Calculated properties

| Compound | Space group | System | Method | Remark | Result |
|---|---|---|---|---|---|
| amorphous Ga2O3 | - | Ga atom (neighbours O at 1.95, 2.00, 2.09, 2.32 and 2.34 Å; H at 1.55 Å; nearest metal Ga at 3.07 Å; 1.55 Å from the defect) at interstitial H (charge -1; as H on metal; nearest metals Ga at 1.6 Å, Ga at 2.8 Å, Ga at 2.9 Å, Ga at 3.0 Å and Ga at 3.2 Å) | HSE06 on r²SCAN geometries | such values missed their lab check; a learned potential made the glass; usually not the lowest form at this charge | ⁷¹Ga quadrupolar coupling constant C_Q -38.3 MHz; asymmetry parameter η of the electric field gradient tensor 0.49 |
| [Mo(H3SiO4)(OH)3(H2O)](aq) | - | trigonal bipyramidal, triplet, ligand bound by 1 O, protonated at O ×3; ligand, in any protonation state: silicate | B3LYP-D4/C-PCM with no outer waters | - | harmonic wavenumber of the highest-frequency mode 3814 cm-1 |
| ordered Ga0.25Al0.75P | P-43m | gallium-site germanium, an ordered alloy | r2SCAN | this charge state isn't settled | closest germanium–phosphorus distance, charge state 0 2.45 Å; off-centre displacement of the Ge atom at charge 0 0.00 Å |
| rhombohedral perovskite LaAlO3 | - | tungsten in an interstitial position | r²SCAN with HSE06 band edges | a lower state may be missing; spin-orbit coupling matters here, and is left out; less sure for a partly filled d or f shell; r2SCAN misplaces the host's 4f levels; the host's gap may be too narrow | (1+/2+) thermodynamic transition level above the valence band edge 3.58 eV; (1+/2+) thermodynamic transition level below the conduction band edge 1.74 eV; (0/1+) thermodynamic transition level above the valence band edge 4.05 eV; (0/1+) thermodynamic transition level below the conduction band edge 1.27 eV; (1-/0) thermodynamic transition level above the valence band edge 4.57 eV; (1-/0) thermodynamic transition level below the conduction band edge 0.75 eV |
| monoclinic ZrO2 | P21/c | zirconium-site niobium, charge 0, spin 1/2, about C1 symmetry, nucleus: O with 1 Nb at 2.00 Å and 2 Zr at 2.10 to 2.15 Å, 2.0 Å from the atom with the most spin | HSE06 | - | ¹⁷O principal hyperfine coupling constant (smallest in magnitude) -3.16 MHz; principal component of A(¹⁷O) with the second-largest magnitude 6.08 MHz; ¹⁷O principal hyperfine coupling constant (largest in magnitude) 9.57 MHz; core correction A1c to the ¹⁷O Fermi-contact hyperfine coupling 0.25 MHz |
| α-cristobalite SiO2(101) with 4.9 single silanols per nm² | - | reaction O-H* + MnCp2 → O-Mn(C5H5)* + CpH (first ligand exchange), 1.63 nm² cell | rev-vdW-DF2//r²SCAN+rVV10 | not checked against measurements | E_ads of the unreacted molecule (negative = bound) -1.80 eV; energy of reaction between isolated reactants and isolated products -0.34 eV; reaction energy ΔE, separated reactants → separated products, at the most favorable site found -0.53 eV; reaction energy to the adsorbed product state, referenced to the separated reactants, before desorption -0.91 eV; energy cost of desorbing the gaseous product from the surface 0.58 eV |
| HfZrO4 | Pc | Si on Hf's site next to a vacancy of O, polar orthorhombic phase, Hf and Zr in alternate (001) planes, charge +1, spin 1/2, on the O site with 2 Hf and 2 Zr at a mean 2.19 Å, about C1 symmetry, nucleus: Zr with 6 O at 2.04 to 2.26 Å, 3.49 Å from the atom with the most spin | PBEsol on HSE06 geometries | this charge is never the stable one | N↑ − N↓ in the atom's Voronoi cell 0.224 electrons |
| Si | - | pair made of a substitutional zinc impurity and a substitutional tellurium impurity, in its lowest form at each charge | HSE06 | - | lowest principal value of the elastic dipole tensor for q = +1, EF = E_VBM (positive = expansive) 5.1 eV; P2 (principal elastic dipole components ordered P1 ≤ P2 ≤ P3, positive = expansive), q = +1, EF = E_VBM 10.7 eV; elastic dipole tensor, max. principal value (q = +1, EF at VBM, > 0 for expansion) 12.2 eV |
| adsorbate-free Ir(111) | - | surface Ir atom (bonded to 9 Ir, and to C of the adsorbate; 0.1 Å above the adsorbate-free surface's top heavy atom) beside the adsorbed product of the step AlMe2(OiPr) → AlMe(OiPr)* + Me*, coverage 0.98 per nm² | r²SCAN+rVV10 | the product may have lower forms | shortest Ir–Ir bond 2.70 Å; longest Ir–Ir bond length 2.78 Å; substrate–adsorbate bond distance d(Ir–C) 2.11 Å |
| shorted parallel-plate capacitor made of (0001)-oriented WZ Zn0.67Mg0.33O and (001)-oriented, aluminum-terminated CoAl electrodes | - | 8 cation planes thick, ordered alloy with zigzag chains of the rarer cation, CsCl-type CoAl strained to fit the film, single domain, planes counted from the interface that the polarization points away from | r²SCAN+rVV10 | not checked against measurements; an interface reacted | LDOS at EF (cation plane 1) 0.0068 per eV per cation; LDOS at EF (cation plane 2) 0.0077 per eV per cation; LDOS at EF (cation plane 3) 0.011 per eV per cation; LDOS at EF (cation plane 4) 0.012 per eV per cation; LDOS at EF (cation plane 5) 0.010 per eV per cation; LDOS at EF (cation plane 6) 0.0072 per eV per cation |
| adlayer of AlF on the Al-terminated (110) surface of D0₂₃-type ZrAl3 | - | 1.47 nm² cell | RPBE//rev-vdW-DF2 | not checked against measurements; lies above a mixture of thinner and denser layers in rev-vdW-DF2 | average chemisorption or physisorption energy per adsorbate at 2.0 per nm², negative if bound -1.61 eV; average chemisorption or physisorption energy per adsorbate at 4.1 per nm², negative if bound -1.48 eV; average chemisorption or physisorption energy per adsorbate at 6.1 per nm², negative if bound -1.56 eV; average chemisorption or physisorption energy per adsorbate at 8.2 per nm², negative if bound -1.56 eV |
| indium gallium oxide (amorphous, 1 In per 5 Ga) | - | O atom (neighbours Ga at 1.88 Å (which has 5 O), Ga at 1.92 Å (5 O), Ga at 1.92 Å (5 O)), defect-free, quenched sample 7, 1 eV broadening, energy scale calibrated to ZnO's measured peak | LAK with a full core hole on r²SCAN geometries | such values missed their lab check; a learned potential made the glass | onset energy of the oxygen K-edge NEXAFS spectrum at the 0.25 Mb level 533.10 eV; O K-edge absorption centroid position in the 528–548 eV window 539.04 eV; energy of the 1st of 3 peaks in the oxygen K-edge X-ray absorption spectrum 535.1 eV; position of the 2nd of 3 oxygen K-edge absorption peaks 537.4 eV; photon energy at the 3rd of 3 O K-edge absorption maxima 544.0 eV |
| HCOOH on Cp-precovered Ru(10-15) (1.8 Cp/nm²) | - | 1.69 nm² cell | r²SCAN+rVV10//rev-vdW-DF2 | the same calculation in rev-vdW-DF2 missed its lab check on clean surfaces | surface binding energy of the adsorbate, Eb (negative if bound) -1.43 eV |
| In-Ga-Zn oxide (amorphous, 3:1:1 metal atomic ratio) | - | H atom (neighbours In at 1.90 Å (which has 5 O), In at 2.00 Å (5 O); nearest O at 2.51 and 2.57 Å) at interstitial H (charge -1; as H on metal; nearest metals In at 1.9 Å, In at 2.0 Å, Zn at 2.7 Å, Ga at 2.9 Å and In at 3.4 Å) | r2SCAN | such values missed their lab check, which had only other elements; a learned potential made the glass; usually not the lowest form at this charge | C_Q (e²qQ/h) of ²H 0.036 MHz; asymmetry parameter η of the electric field gradient tensor 0.65 |
| 4H-SiC | P63mc | B on C's site next to Ge on Si's site, 4H polytype, charge +1, spin 1, on the hexagonal site of Si and the quasi-cubic site of C, about C1 symmetry, nucleus: C with 3 Si at 1.88 to 1.89 Å and 1 Ge at 1.96 Å, 3.18 Å from the atom with the most spin | HSE06 | the ground state is unsure | smallest-magnitude principal value of the ¹³C hyperfine tensor -1.21 MHz; A(¹³C) principal value (second largest in magnitude) 1.22 MHz; largest-magnitude principal value of the ¹³C hyperfine tensor 16.6 MHz; core contribution to A_iso(¹³C) -7.57 MHz |
| vapor-phase ligand metathesis of IrH2F4 with SiH4 giving IrH3F3 and SiH3F | - | - | ωB97X-D3(BJ) | - | interatomic distance R(Si-F) of the newly created bond in the second product 1.61 Å; Mayer bond order of the second product's new silicon–fluorine bond 1.06; charge on the silicon centre in the second product by Hirshfeld partitioning 0.43 e |
| Ni(CH2CHCH2)2(ads) → Ni(CH2CHCH2)(CH2CCH2)(ads) + H(ads) on Ni-terminated δ-Ni2Si(100) (axes b < a < c) | - | - | RPBE//rev-vdW-DF2 | - | activation energy (Ea) relative to the adsorbed reactant state 1.13 eV |
| substitutional P on the Si site with added H near the Si3N4/Si(001) interface | - | 9.3 Å into the Si from interface 1 | r2SCAN | one site in one model; the passivant doesn't stay bonded at the defect; its depth differs with its charge; this method missed its lab check | length of the Si-H bond, charge 0 1.593 Å; harmonic Si-H stretch wavenumber, charge state 0 1484 cm-1; anharmonic ν(Si-H), q = 0 1351 cm-1; harmonic ν̃(Si–D) for defect charge 0 1068 cm-1; anharmonic ν(Si-D), q = 0 997 cm-1 |
| gallium zinc oxide (amorphous, 1 Ga per 1 Zn) | - | O atom (bonded to 4 Zn; 3.21 Å from the defect) at interstitial H (charge -1; as a hydroxyl; nearest metals Zn at 2.5 Å, Zn at 2.6 Å, Zn at 3.0 Å, Ga at 3.0 Å and Zn at 3.2 Å) | HSE06 on r²SCAN geometries | such values missed their lab check; a learned potential made the glass; metals trap two of the electrons | ¹⁷O C_Q -1.94 MHz |
| amorphous Si2N2O with 1.7 NH2, 3.4 OH and 3.4 NH per nm² | - | recoil ejection of Si(OH) from the surface, kick along the outward normal to the group Si(OH) as a whole, which has 1 Si-O and 2 Si-N bonds to the surface and whose Si lies 2.26 Å below the highest atom, 1.18 nm² cell at 0 K | r2SCAN | a learned potential made the glass; on a coarse k-mesh that may miss the band edges | calculated energy gap of the slab prior to the recoil event 4.48 eV |
| amorphous In-Zn oxide (In:Zn = 5:1) | - | In atom (bonded to 5 O at 2.09 to 2.17 Å), defect-free, quenched sample 7 | r2SCAN | such values missed their lab check, which had only other elements; a learned potential made the glass | ¹¹⁵In nuclear quadrupole coupling constant (C_Q) 211 MHz; asymmetry parameter η of the electric field gradient tensor 0.83 |
| F⁻-mediated splitting of Si(OH)2F-OSi(OH)3 (SiO2 model cluster) at its Si–O bond under aqueous conditions | - | no further explicit waters, etchant at 1 mol/L, associative path | LC-ωPBE-D3(BJ)/SMD//B3LYP-D4 | this method missed its lab check; with so few waters the separated reactants lie too high, so the etchant seems too reactive | ΔG of the reactant complex vs. separated reactants (25 °C) -65.4 kJ/mol; Gibbs energy of activation Δ‡G for TS1 measured from the isolated reactants (formation of the Si-F bond, 25 °C) -50.9 kJ/mol; ΔG of the adduct intermediate with respect to the separate reactants at 25 °C -73.6 kJ/mol; ΔG(TS2, Si–O cleavage + H transfer) vs. separated reactants at 25 °C -1.4 kJ/mol; Gibbs free energy of the product complex relative to the separated reactants at 25 °C -41.1 kJ/mol |
| the reaction Hf(MeCp)2* → Hf(cyclo[C(CH2)CHCHCHCH])(MeCp)* + H* on Si-terminated HfSi(210) (axes b < c < a) | - | - | harmonic transition-state theory on rev-vdW-DF2 | this method missed its lab check on barriers; an adsorbate's ring lies on the surface, and has nearly left its metal; the barrier may be too low, as DFT didn't follow the whole path | 300 °C reverse rate constant per site at unit coverages, log10(k/s⁻¹) 2.5 |
| amorphous SiO2 on amorphous InGaZnO4 (model 2) | - | In atom (bonded to 6 O at 2.11 to 2.48 Å; 3.6 Å from the defect's centre; 0.3 Å into the amorphous InGaZnO4 from the interface) at an O vacancy with added H (charge +3; 0.6 Å into the amorphous InGaZnO4 from the interface) in a stack | PBEsol ΔSCF on HSE06 geometries | atoms' shifts narrowly missed their lab check; one small model of the interface; includes a wider rearrangement of the stack; atoms move off their sites; the passivant doesn't stay bonded at the defect; a final state kept from drawing electrons into an empty level | In 3d chemical shift relative to the same atom in the absence of the defect 1.09 eV; initial-state term of ΔEB(In 3d) relative to the same atom in the defect-free model 1.23 eV; core-hole screening contribution to the In 3d shift with respect to the same atom in the absence of the defect -0.14 eV |